Simulation summary

- amorphous oxide of Ga and Zn in the atomic ratio 2:1, Ga atom (bonded to 4 O; 3.56 Å from the defect) at an O vacancy with one H 2.6 Å away (charge -1; as H on metal; the missing O was bonded to 3 Ga; the metals nearest to the vacant site are Ga at 1.4 Å, Ga at 1.6 Å, Ga at 2.2 Å, Ga at 3.4 Å and Zn at 3.4 Å): r2SCAN (remark: not checked against measurements; a learned potential made the glass; metals trap two of the electrons; without the cell's charged background, about 0.2 eV higher per unit of positive charge; with the core hole its sign may differ) initial-state chemical shift of the Ga 1s binding energy from its mean in the defect-free film -0.30 eV, initial-state Ga 1s core-level binding energy shift relative to the same atom in the defect-free structure -0.12 eV
- aqueous Si-N bond-breaking etch reaction between two HF molecules and the Si(NH2)(OH)2-N(SiH3)2 cluster model of SiN_x, 3 further explicit waters, etchant at 1 mol/L, its parts already together, associative path: ωB97M-V/SMD//B3LYP-D4 (remark: this method missed its lab check) reactant complex (RC) electronic energy relative to infinitely separated reactants -80.3 kJ/mol, electronic energy of the first transition state (Si-F bond formation) relative to the separated reactants -61.5 kJ/mol, relative electronic energy of the first intermediate (adduct, separated reactants = 0) -108.9 kJ/mol, electronic energy of transition state 2 with respect to the isolated reactants, Si-F formation and H transfer -80.9 kJ/mol, electronic energy of the second intermediate (adduct) relative to the isolated reactants -106.4 kJ/mol, ΔE‡ of TS3 for 2 H transfers, measured from the separated reactants -96.2 kJ/mol
- the gas-phase protolysis TaH3(CH3O)2 + H2 → TaH4(CH3O) + CH3OH: CCSD(T)//ωB97X-D3(BJ) (remark: the same calculation in ωB97M-V missed its lab check on activation energies; the saddle lies below the separated products; its basis overbinds saddles with such heavy atoms, so the barrier is probably too low) ΔH‡(298 K) relative to separated reactants on the singlet surface 146.8 kJ/mol
- 4H-SiC (P63mc), Cl on C's site next to interstitial H, on the quasi-cubic site of C, net spin 0 μB at charge +2 and 1 μB at charge +1: DD-r2SCAN (remark: such values missed their lab check) vertical photoluminescence energy for electron capture at charge +2 0.66 eV, vertical defect-to-conduction-band transition energy, initial charge +1 1.90 eV, classical (Franck-Condon) emission energy for radiative hole capture at charge +1 1.60 eV, vertical photoionization energy for hole emission from charge state +2 2.85 eV
- short-circuited CoSi2(111)/wz-Zn0.67Mg0.33O(0001)/CoSi2(111) heterostructure with each electrode terminated by its Si plane, 8 cation planes thick, ordered alloy with zigzag chains of the rarer cation, fluorite-type CoSi2 strained to fit the film, single domain: PBEsol with a finer k-mesh on r2SCAN+rVV10 geometries (remark: the same calculation in HSE06 missed its lab check; an electrode reconstructed; an interface reacted; a band edge is near the Fermi level in r2SCAN+rVV10, so carriers may spill into the film) conduction-band offset from the electrode Fermi level (P away from the interface) -0.45 eV, electron barrier Φe at the interface with positive bound polarization charge -0.13 eV, Φp (P pointing away from the interface) 2.06 eV, φBp at the interface where P points from the film into the electrode 1.74 eV
- an N vacancy with added O near the interface of SiO2 on the polar faces of GaN, 5.9 Å into the GaN from interface 2, the N face, (000-1), of GaN against SiO2: HSE06 (remark: one site in one model; not checked against measurements) passivation energy ΔE_pass w.r.t. molecular O2 at EF − E_VBM = Eg/2 in GaN (< 0 if exothermic) -5.15 eV, passivation reaction energy (negative if exothermic) from H2O, releasing H2 (Fermi level at mid-gap of GaN) -2.54 eV
- bare TiN(100), O atom (in C11H10Co2O5; bonded to C, and to Ti of the surface; O-C 1.21 Å, O-surface Ti 2.08 Å) of the adsorbed product of the step CCTBA → CO* + C11H10Co2O5* (CCTBA dissociates at its Co-C bond), coverage 0.86 per nm²: r2SCAN on r2SCAN+rVV10 geometries (remark: the product may have lower forms) O Bader charge (ground state) -1.26 e, Bader charge on O in the core-hole state, including the charge of the hole -0.79 e, core-hole-induced increase in the adsorbate's Bader electron count (overestimates CT) 0.61
- Zn_Si near the a-SiO2/a-InGaZnO4 interface (model 2), 1.6 Å into the amorphous SiO2 from interface 2, at a site bonded to 4 O: r2SCAN (remark: one site in one model; includes a wider rearrangement of the stack; involves a charge at which the stack's own anions bond to each other; not converged with the cell's size; the same calculation in HSE06 missed its lab check) Hubbard U of the defect level, U_eff, with q = 0 as the middle charge state 0.24 eV
- non-crystalline Ga2O3, O atom (neighbours Ga at 1.80 Å (which has 4 O), Ga at 1.84 Å (4 O), Ga at 2.10 Å (5 O); 2.5 Å from the defect) at an O vacancy (charge 0; the missing O was bonded to 4 Ga; nearest metals Ga at 1.2 Å, Ga at 1.7 Å, Ga at 2.2 Å, Ga at 2.5 Å and Ga at 3.5 Å): LAK ΔSCF on r2SCAN geometries (remark: not checked against measurements; a learned potential made the glass) core-electron binding energy shift ΔCEBE of O 1s from the O mean in the defect-free film -0.11 eV
- sapphire (aluminum(III) oxide), Zn incorporated on the Al sublattice next to Ge incorporated on the Al sublattice (Zn_Al–Ge_Al), charge 0, atom: Zn with 6 O at 1.91 to 2.26 Å, part of the defect: HSE06 ΔSCF on r2SCAN geometries (remark: such values missed their lab check, which had only other elements) ΔEB(Zn 2p) relative to Zn_Al (q = -1) 0.63 eV
- clean monoclinic ZrO2(-111) surface, F atom (bonded to C; one of 6 alike) of intact adsorbed octafluorocyclobutane, coverage 0.75 per nm²: r2SCAN ΔSCF on r2SCAN+rVV10 geometries (remark: not checked against measurements) F 1s BE shift (reference: F attached to C in C4F8 vapor) -0.35 eV, initial-state term of ΔEB(F 1s) relative to F attached to C in C4F8 gas 0.46 eV, F 1s BE shift due to final-state effects, referenced to F bound to C in C4F8 vapor -0.81 eV
- the reaction N2H4* → NH2NH* + H* on Mo(110) precovered with 3.6 PF3 per nm², 1.12 nm² cell: harmonic transition-state theory on r2SCAN+rVV10//rev-vdW-DF2 (remark: the same calculation in rev-vdW-DF2 missed its lab check on clean surfaces' barriers; the barrier may be too high, as the path starts above the reactants' lowest state) log10 kf(200 °C) in s⁻¹ 4.4, log10 kf(300 °C) in s⁻¹ 5.9, log10 kf(400 °C) in s⁻¹ 7.0, log10 of the backward rate constant in site⁻¹ s⁻¹ at 300 °C and unit coverages -3.5
- bare Ir(111), band of the bend of CH bonded to two C and Pt (mixed with the C-C stretch of CH bonded to two C and Pt; the highest in wavenumber of 4 such; one mode per cell) at the reacting site after the step Pt(MeCp)Me3 → C9H15Pt* + H* (Pt(MeCp)Me3 dissociates at a C-H bond of the ring's methyl), 1.0 nm² cell: r2SCAN+rVV10 (remark: such values missed their lab check in r2SCAN+rVV10; the product may have lower forms) ν̃_harm 1352 cm⁻¹, ν̃_harm with H replaced by ²H 1224 cm⁻¹
- the transition state of the gas-phase ligand exchange Sn(CH3)4 + AlCl3 → Sn(CH3)3Cl + Al(CH3)Cl2, singlet path: ωB97X-D3(BJ) magnitude of the imaginary wavenumber 127 cm⁻¹, internuclear distance R(Sn–Cl) of the additional bond between the two reactant fragments 3.27 Å, bond order (Mayer) of the additional Sn···Cl bonding interaction between the reactants 0.12, Hirshfeld partial charge summed over the first reactant's atoms 0.25 e
- non-crystalline In2O3, O atom (bonded to 3 In; 3.61 Å from the defect) at an O vacancy with one H 2.5 Å away (charge -1; as H on metal; the missing O was bonded to 3 In; the metals nearest to the vacant site are In at 1.7 Å, In at 2.0 Å, In at 2.5 Å, In at 3.3 Å and In at 4.0 Å): r2SCAN (remark: such values missed their lab check; a learned potential made the glass; it may ionize in a larger cell; metals trap two of the electrons, and in HSE06 such forms are almost never as stable as charge +1) electric quadrupole coupling constant C_Q of the O-17 nucleus 3.46 MHz, quadrupolar asymmetry 0.45
- otherwise unpassivated AlSb(110) surface, reaction AsH3(g) + CH3* → AsH2* + CH4(g) (exchange with a surface group; the molecule's H atom bonds to the surface group's C atom, and the rest of the molecule stays on the surface) at a surface Al atom, a neighbouring Sb bears H, 1.61 nm² cell: RPBE//r2SCAN+rVV10 (remark: not checked against measurements) energy barrier measured from the adsorbed state 1.09 eV, apparent activation energy (TS relative to the separated reactants) 0.82 eV, reverse activation barrier measured from the adsorbed final state 1.41 eV
- one Ar atom on free-standing monolayer 1H-MoS2 with a vacancy of one Mo and three of its S neighbours (cut from the upper face): HSE06-D3(BJ) on r2SCAN+rVV10 geometries (remark: r2SCAN+rVV10 missed its lab check on the few such cases measured; the defect has reconstructed, with an atom moved to another site) signed depth of the upper-side physisorption well (negative if bound) -0.159 eV, energy at the in-pore minimum relative to the free gas -0.195 eV, adsorption energy (in its physisorption well on the way out below, negative if bound) -0.201 eV
- glassy TiSi2O6, one Cl2 molecule: transition-state theory on rev-vdW-DF2 on r2SCAN+rVV10 geometries (remark: not checked against measurements; a learned potential made the glass; may hold only below about 10^3 Pa; for the intact gas, which may also react with the glass; uncertain by an order of magnitude or more; a real film may be far more permeable; in some cells counted from a lower form of the glass, or a lower path may be missing) log₁₀[P/(mol m⁻¹ s⁻¹ Pa⁻¹)] for the dilute gas at 25 °C, 5-cell median -49.5
- wurtzite zinc monoxide, Na incorporated on the Zn sublattice next to Li incorporated on the Zn sublattice (Na_Zn–Li_Zn), charge -1, spin 1/2, about C1 symmetry, nucleus: O with 1 Li at 1.93 Å and 3 Zn at 1.93 to 1.95 Å, 2.92 Å from the atom with the most spin: HSE06 principal component of A(¹⁷O) with the smallest absolute value -0.38 MHz, intermediate-magnitude principal value of the ¹⁷O hyperfine tensor -0.60 MHz, largest-magnitude principal value of the ¹⁷O hyperfine tensor -27.9 MHz, core-polarization contribution to the ¹⁷O isotropic hyperfine coupling constant 7.68 MHz
- amorphous oxide of In and Zn in the atomic ratio 5:1, O atom (neighbours Zn at 2.00 Å (which has 4 O), In at 2.10 Å (6 O), In at 2.12 Å (5 O); 3.22 Å from the defect) at an O vacancy holding one H (charge +1; as H on metal; the missing O was bonded to 3 In and 1 Zn; nearest metals In at 2.1 Å, In at 2.2 Å, In at 2.6 Å, Zn at 3.3 Å and In at 3.4 Å): LAK ΔSCF on r2SCAN geometries (remark: not checked against measurements; a learned potential made the glass; without the cell's charged background, about 0.2 eV higher per unit of positive charge) core-electron binding energy shift ΔCEBE of O 1s from the O mean in the defect-free film 0.03 eV
- AlHI2 adsorbed on Al-terminated D023-ZrAl3(110): optB88-vdW//rev-vdW-DF2 (remark: the same calculation in rev-vdW-DF2 missed its lab check) energy of adsorption (negative = exothermic) -2.51 eV, reaction energy of formation from solid aluminum, gaseous HI and gaseous H2 -4.15 eV
- indium monophosphide (InP) (F-43m, #216), carbon on the phosphorus sublattice at the P-core 90° Shockley partial dislocation, Burgers vector 1/6⟨112⟩, line along ⟨110⟩, glide plane (111), core structure: glide set, with the double-period reconstruction, one defect per 16.7 Å of line: HSE06 on r2SCAN geometries (remark: the same calculation in r2SCAN missed its lab check in Si; includes the potential of a charged line, which depends on the cell) binding energy to the dislocation in charge state -1 (positive = attractive) 0.63 eV
- Sn(NMe2)4 adsorbed on bare Cu2O(111), coverage 0.81 per nm², intact: HSE06-D3//r2SCAN+rVV10 (remark: not checked against measurements) adsorption energy, defined as E(adsorbate/surface) − E(surface) − E(free adsorbate) -3.86 eV
- short-circuited W(110)/Pca2_1-HfO2(001)/W(110) heterostructure, 8 cation planes thick, bcc W strained to fit the film, abrupt single-domain model, polarization counted from cubic fluorite, with 1/2 O added for each outermost cation at its top interface, at the top electrode: PBEsol with a finer k-mesh on r2SCAN+rVV10 geometries (remark: the same calculation in r2SCAN+rVV10 missed its lab check; includes any change in the interface's bonding) electron barrier change ΔΦn upon polarization switching (away from the electrode minus toward it) -0.18 eV
- N-decorated O vacancy near the interface of amorphous Al2O3 on amorphous InGa3Zn2O8, 0.7 Å into the amorphous Al2O3 from interface 1: HSE06 (remark: one site in one model; the passivant doesn't stay bonded at the defect; includes a wider rearrangement of the stack; an unsure charge correction; this method missed its lab check) (+5/+4) charge transition level above the VBM of amorphous InGa3Zn2O8 1.43 eV
- orthorhombic Sb2Se3 (Pnma), interstitial Ti: r2SCAN+rVV10 with HSE06 band edges (remark: a lower state may be missing; less sure for a partly filled d or f shell) (+2/0) thermodynamic transition level above the valence band edge 1.02 eV, (+2/0) thermodynamic transition level below the conduction band edge 0.39 eV, (0/−1) thermodynamic transition level above the valence band edge 1.04 eV, (0/−1) thermodynamic transition level below the conduction band edge 0.37 eV
- short-circuited Mo(110)/Pca2_1-Hf0.5Zr0.5O2(001)/Mo(110) heterostructure, 8 cation planes thick, ordered alloy, bcc Mo strained to fit the film, abrupt single-domain model, polarization counted from cubic fluorite, with 1/2 O removed for each outermost cation at its top interface, polarized toward the top interface: r2SCAN+rVV10 (remark: not checked against measurements) out-of-plane electric field in the film (negative when opposite to the polarization) -2.8 MV/cm
- a single In adatom on Rh(111): r2SCAN+rVV10 (remark: this method missed its lab check on barriers; the slab's magnetism may be an artefact) lowest hopping diffusion barrier 0.082 eV
- bare Ru(0001) surface, ordered monolayer of the phosphonic acid C6H2F5O3P (R-PO(OH)2 → RPO3H* + ½ H2, R = pentafluorophenyl), 3.17 molecules per nm², 2 per cell: r2SCAN+rVV10 on rev-vdW-DF2 geometries (remark: this kind of calculation missed its lab check; such changes were mostly too negative) ΔΦ -0.83 eV
- AlCl3* → AlCl2* + Cl* on Ti-precovered, Al-terminated Al3Ti(110) (17.9 Ti/nm²), 1.4 nm² cell: harmonic transition-state theory on RPBE//rev-vdW-DF2 (remark: the surface itself rearranges; the program warned about an electronic state; an adsorbed state may be short-lived; it may split as it lands; may be too fast, as any rise to the separated fragments isn't counted) log10 kf(200 °C) in s⁻¹ 11.7, log10 kf(300 °C) in s⁻¹ 11.9, log10 kf(400 °C) in s⁻¹ 12.0
- clean Fe(100) surface, recoil ejection of Fe from the surface, kick along the outward normal to the Fe atom, which has 9 Fe-Fe bonds to the surface and is outermost, 0.65 nm² cell at 0 K, one trajectory after a recoil of 5.865 eV: r2SCAN molecular dynamics height of the Fe atom above its initial position at 13.22 fs 0.58 Å, height of the Fe atom above its initial position at 24.24 fs 1.03 Å, height of the Fe atom above its initial position at 39.38 fs 1.56 Å, height of the Fe atom above its initial position at 54.33 fs 2.00 Å, height of the Fe atom above its initial position at 76.26 fs 2.53 Å, height of the Fe atom above its initial position at 103.95 fs 3.06 Å
- excess In atom in non-crystalline Ti42Si8N50, relaxed from the largest voids, mean over sites: RPBE on r2SCAN geometries (remark: not checked against measurements; a learned potential made the glass) solution energy relative to bulk In 1.41 eV